Computed values

* Mo8 Ta1 (space group I4/mmm), (110) surface, thickness t = 13.3 Å: PBEsol density of states within about 0.2 eV of the Fermi energy 0.765 states/eV per atom